{"compound": "SnF₄(001) surface", "system": "top Sn atom (originally bonded to 6 F) carrying 1 Me2amd (the surface has 1 F fewer; Me2amd = N,N'-dimethylacetamidinate), lateral cell area of 1.65 nm²", "method": "r2SCAN+rVV10", "atomic charge of Sn from Bader analysis [e]": 2.65, "Σq_Bader over the ligands [e]": -0.26, "Δz(Sn), outward positive [Å]": 0.43, "shortest surface bond of the Sn atom [Å]": 2.13, "number of remaining Sn–surface bonds": 4}
{"compound": "bare rutile SnO2(110)", "system": "top Sn atom (originally bonded to 5 O) carrying 1 tfac (the surface has 1 H on its O atoms; tfac = trifluoroacetylacetonate), 1.29 nm² cell", "method": "r2SCAN+rVV10", "remark": "sensitive to the slab's thickness", "atomic charge of Sn from Bader analysis [e]": 2.63, "Σq_Bader over the ligands [e]": -0.71, "Δz(Sn), outward positive [Å]": 0.11, "shortest surface bond of the Sn atom [Å]": 2.04, "number of remaining Sn–surface bonds": 5}